DFT (r2SCAN) predicts that NaInZrSe$_3$ (No. 11) (remark: without LO-TO splitting) has a highest phonon wavenumber at q = 0 (without LO–TO splitting) of 231 cm-1.

SevenNet-l3i5 (machine-learned potential) predicts that Mg$_2$ZnCdHf$_2$O$_8$ (No. 44) (remark: without LO-TO splitting) has a highest phonon wavenumber at q = 0 (without LO–TO splitting) of 660 cm-1.

SevenNet-l3i5 (machine-learned potential) predicts that Zn$_2$BiS (No. 166) (remark: without LO-TO splitting) has a highest phonon wavenumber at q = 0 (without LO–TO splitting) of 133 cm-1.

N12 gives HfAgZn$_4$ (No. 123) (remark: without LO-TO splitting) a highest phonon wavenumber at q = 0 (without LO–TO splitting) of 178 cm-1.